Simulation summary

Within MACE-MPA-0 (machine-learned potential), tetragonal Th$_{4}$Cu$_{3}$AgAs$_{4}$O$_{4}$ (space group I$\bar{4}$2m) is found to have a shear modulus (Hill average) of 59.35 GPa, a Young's modulus (Hill average) of 154.0 GPa, a highest zone-centre vibration of the computed cell of 473.4 cm⁻¹, an energy of mixing from ThCuAsO and ThAgAsO in the P4/nmm structure of 11.26 meV/atom, a Poisson's ratio (Hill average) of 0.297 and a longitudinal speed of sound in a polycrystal of 4.604 km/s. Within PET-OMAD-S+D3(BJ) (machine-learned potential), trigonal HgAs$_{2}$ (space group P$\bar{3}$m1) is found to have a shear modulus (Hill average) of 17.22 GPa, a Young's modulus (Hill average) of 46.22 GPa, an elastic constant C11 of 92.69 GPa, an elastic constant C12 of 36.40 GPa, an elastic constant C13 of 40.74 GPa and an elastic constant C33 of 46.81 GPa. Within PET-OMat-S (machine-learned potential), tetragonal Cu$_{4}$MnTe$_{4}$ (space group I$\bar{4}$2m) is found to have a shear modulus (Hill average) of 16.05 GPa, a Young's modulus (Hill average) of 43.62 GPa, an elastic constant C11 of 64.52 GPa, an elastic constant C12 of 43.48 GPa, an elastic constant C13 of 43.94 GPa and an elastic constant C33 of 71.58 GPa. orthorhombic LaBiO$_{3}$ (space group Pnma) was studied in MACE-MPA-0 (machine-learned potential), where its shear modulus (Hill average) equals 31.51 GPa, its Young's modulus (Hill average) equals 84.14 GPa, its Poisson's ratio (Hill average) equals 0.335, its longitudinal speed of sound in a polycrystal equals 4.104 km/s, its transverse speed of sound in a polycrystal equals 2.043 km/s and its elastic Debye temperature equals 263.3 K.